Simulation summary

r2SCAN+rVV10 predicts that a single Ir adatom on Si(111), with one CH3 on each top Si atom (unreacted with the surface) (remark: this method missed its lab check; may include a change of the surface itself; an atom lies within the surface; rests on an intact structure that is metastable against reacting with the surface) has an energy required to remove the adatom from the surface to vacuum as a free atom of 3.72 eV.
DFT-PBEsol predicts that a single Sn adatom on bare TiN(111), ending in Ti (unreacted with the surface) (remark: the same calculation in r2SCAN+rVV10 missed its lab check; the program warned about an electronic state; the slab's magnetism may be an artefact) has an energy required to remove the adatom from the surface to vacuum as a free atom of 4.62 eV.